{"formula": "fourth transition state in the aqueous cleavage of the Hf-O bond of Hf(OH)3-OTi(OH)3 (a cluster model of doped or mixed HfO2) by H2O2 (keeping its O-O bond)", "case": "3 further explicit waters, etchant at 1 mol/L, a path on which the metal first binds the new group; at this point: Hf-O breaks", "xc": "B3LYP-D4/C-PCM", "d(Hf–O) for the bond to the leaving group [angstrom]": 2.906, "absolute value of the imaginary frequency [cm^-1]": 98}
{"formula": "bare α-quartz SiO2(0001), closed by siloxane bridges", "case": "etch step (*O)2SiF2 + HF(g) + NH3(g) → (*O)SiF3 + *OH + NH3(g) (HF breaking the Si-O back bond, with NH3 as the proton's relay; once the site has reacted with 2 HF), 1.44 nm² cell", "xc": "r2SCAN+rVV10", "E_coads(with ZPE) − E_coads(without ZPE) for both molecules before reaction [eV]": 0.16, "ΔE_ZPE (separated reactants → separated products) [eV]": 0.09}
{"formula": "monoclinic HfO2", "case": "(Ti_Hf + S_O) complex, most stable configuration of each charge state", "xc": "r2SCAN", "remark": "not checked against measurements", "relaxation volume ΔV_rel of the -1 charge state, Fermi energy at the valence band edge [Å3]": 7.1, "Ω_rel for q = -1 with EF at the conduction-band minimum [Å3]": 6.2}
{"formula": "single V atom on freestanding pristine monolayer PtSe2 in the 1T phase", "xc": "rev-vdW-DF2 on r2SCAN+rVV10 geometries", "remark": "the same calculation in r2SCAN+rVV10 missed its lab check; at its deepest site the atom has taken the place of one Pt, which it pushed off", "binding energy at the most stable site, relative to the free atom (positive = bound) [eV]": 4.52}
{"formula": "Ru(CH3)Cp(CO)2 adsorbed on Ru(0001) precovered with 7.5 CO per nm²", "case": "A = 1.59 nm²", "xc": "rev-vdW-DF2", "remark": "this method missed its lab check on clean surfaces", "adsorption energy ΔE_ads (exothermic negative) [eV]": -2.54}
{"formula": "amorphous In-Ga-Zn oxide (In:Ga:Zn = 1:3:6)", "case": "O atom (bonded to 1 Ga and 3 Zn; 3.44 Å from the defect) at an O vacancy (charge +2; the missing O was bonded to 2 Ga and 1 Zn; nearest metals Ga at 1.8 Å, Zn at 1.9 Å, Ga at 2.7 Å, In at 3.1 Å and Zn at 3.1 Å)", "xc": "r2SCAN", "remark": "not checked against measurements; a learned potential made the glass; without the cell's charged background, about 0.2 eV higher per unit of positive charge; with the core hole its sign may differ", "initial-state oxygen 1s core-electron binding energy minus its mean value in the film without defects [eV]": -0.45, "ΔEB(O 1s, initial state) with respect to the same site in the defect-free cell [eV]": -0.39}
{"formula": "Ni segregated at the Σ5 (210)[001] symmetric tilt grain boundary in fcc Al", "case": "area per solute atom of 0.89 nm²", "xc": "r2SCAN", "remark": "not checked against measurements; may depend on the cell's size", "solute energy at the most stable free-surface site on either side of the fracture, relative to substitutional solution in bulk Al (negative = segregates) [eV]": -0.07}
{"formula": "monoclinic ZrO2", "sg": "P21/c", "case": "Pt on Zr's site, net spin 1 μB at charge -3 and 0 μB at charge -4, in a metastable form at charge -3", "xc": "r2SCAN + one-dimensional multiphonon theory with HSE06 coupling", "remark": "it has rearranged away from the named sites; one charge is never the lowest (negative U); the repulsion is overstated; such values missed their lab check badly, and real capture can be far faster", "direct multiphonon-emission cross section for conduction-band electron capture at room temperature, q = -3 [cm²]": 1.9e-20}